| compound | method | remark | activation barrier relative to the adsorbed reactant [eV] | transition-state energy relative to the gas-phase reactant [eV] |
|---|---|---|---|---|
| the reaction BH2Cl* → BH2* + Cl* on Ru(0001) | rev-vdW-DF2 | this method missed its lab check | 0.31 | -2.33 |